DFT results

compound, system, functional, "shortest Rh-Al distance (adsorbate Rh, surface Al) [Å]", internal Rh-C bond length of the adsorbate [Å], internal C-O bond length of the adsorbate [Å]
Rh(CO)₂_ad on the RhAl(110) facet terminated by both Al and Rh in the presence of 11.9 preadsorbed aluminum atoms per nm², surface cell area 1.01 nm², rev-vdW-DF2, 2.49, 1.93, 1.15